We ran RPBE on r²SCAN geometries on vacancy-mediated rhodium diffusion in CTa (Fm-3m, #225) (replacing carbon, with a carbon-site vacancy as its partner) (remark: the same calculation in r2SCAN missed its lab check) and found that its Q at fixed vacancy concentration is 2.69 eV.

We ran BEEF-vdW on rev-vdW-DF2 geometries on an ordered monolayer of the carboxylic acid C7H5F9O2 (R-COOH → RCOO* + ½ H2, R = 1H,1H,2H,2H-perfluorohexyl) on bare Ta(110) substrate (molecules packed at 2.61 per nm², 1 to a cell) (remark: this kind of calculation missed its lab check; such changes were mostly too negative; a carboxylate has bent over, and binds through its carbon too) and found that its work function change upon coating is -0.42 eV.

We ran DD-r²SCAN on a vacancy–carbon defect pair (V(O)–C(O)) in α-quartz O2Si (P3221, #154) (total magnetization (μB): 1 for q = +1, 2 for q = 0) (remark: the spin is unsure; a lower electronic state was found; such values missed their lab check) and found that its E_rel (q = +1, from the q = 0 geometry) is 2.36 eV, its Huang–Rhys factor for lattice relaxation after the charge-state change 0 → +1, evaluated in charge state +1 is 62, its effective phonon energy ħΩ in charge state +1, along the +1/0 configuration coordinate is 34 meV, its E_rel (q = 0, from the q = +1 geometry) is 3.06 eV, its Huang–Rhys factor for lattice relaxation after the charge-state change +1 → 0, evaluated in charge state 0 is 60 and its effective phonon energy ħΩ in charge state 0, along the +1/0 configuration coordinate is 48 meV.

When a barium atom occupying a zinc lattice site (Ba(Zn)) in ordered Mg0.5Zn0.5O (Pmc21, #26) (ordered phase of the alloy) is calculated with r²SCAN with HSE06 band edges, the q_max (stable charge states) is 1 e and the lower end of the stable charge-state range is 0.00 e.

When the reaction La(NH2)2* + F* + NH3(g) → La(NH2)3* + HF(g) at a top La atom (originally bonded to 9 F) on LaF3 surface with (0001) orientation (cell area 1.33 nm²) is calculated with rev-vdW-DF2//r²SCAN+rVV10 (remark: not checked against measurements; a state may be metastable), the reaction energy of the ligand uptake step is 1.75 eV.

When an yttrium–silicon defect pair (Y(Hf)–Si(Hf)) in HfO4Si (I41/amd, #141) (charge -2, spin 1/2, about C1 symmetry, nucleus: Hf with 8 O at 2.03 to 2.31 Å, 3.45 Å from the atom with the most spin) is calculated with PBEsol on HSE06 geometries (remark: the isotropic part lacks core polarization), the ¹⁷⁷Hf isotropic hyperfine parameter a_iso is -1.37 MHz and the axial part (A∥ − A_iso)/2 of the ¹⁷⁷Hf hyperfine tensor is -0.06 MHz.

When a chlorine–aluminum defect pair (Cl(O)–Al(Zr)) in monoclinic O2Zr (charge -1, spin 1/2, on the O site with 3 Zr at a mean 2.09 Å, about C1 symmetry, nucleus: Zr with 7 O at 2.03 to 2.33 Å, 3.96 Å from the atom with the most spin) is calculated with HSE06 hybrid DFT (remark: hardly checked against measurements for such a metal; the orbital term is left out, and may be large; the isotropic part lacks core polarization), the b(⁹¹Zr) (axial hf coupling, A∥ = a + 2b) is 0.78 MHz.

We ran DD-RSH-CAM on tantalum at an interstitial site (Ta(i)) in ordered AlSb0.5As0.5 (P-4m2, #115) (ordered phase of the alloy) and found that its shortest Ta–Al separation, defect charge +2 is 2.78 Å, its shortest Ta–Al separation, defect charge +1 is 2.70 Å and its shortest Ta–Al separation, defect charge 0 is 2.69 Å.